formula	space group	case	functional	electron affinity χ [eV]
La2MgO4(101) surface	#139	top layer a half layer of MgO, then O, from the bulk band edges	HSE06	1.88